Calculations on polar α-In₂Se₃-type monolayer Ga₂Se₃ covered with a monolayer of ZrS₂ (1×1 on 1×1 cells, the polar layer strained to fit, as the polar layer's dipole switches from away from ZrS2 to toward it) with rev-vdW-DF2 (remark: not checked against measurements; rough, as the gap is nearly or fully closed; sensitive to the choice of valence shells) yield a change in areal energy density of -1.06 meV Å⁻².
With r2SCAN+rVV10, we obtain for a PtSe₂ monolayer on a polar CuBiP₂Se₆ monolayer (√3×√3 on 1×1 cells, rotated by 30°, the polar layer strained to fit, as the polar layer's dipole switches from away from PtSe2 to toward it) (remark: not checked against measurements) a change in areal energy density of -0.41 meV Å⁻², a shift of the electrostatic potential in the vacuum above relative to that in the vacuum below of 0.512 V and a change in the average electrostatic potential at the PtSe₂ atoms relative to that at the polar-layer atoms of 0.213 V.